Computed values

When In2AlGaP4 in Cm is calculated with DFT-PBE, the bulk modulus B0 is 69 GPa. When SnGeO4 in Pmmm is calculated with SevenNet-0 (machine-learned potential), the bulk modulus B0 is 190 GPa. We ran MACE-MPA-0 (machine-learned potential) on Cu2SeO5 in C2/m and found that its bulk modulus B0 is 61 GPa. When Nb3CN2 in P-6m2 is calculated with DFT-PBE, the bulk modulus B0 is 297 GPa.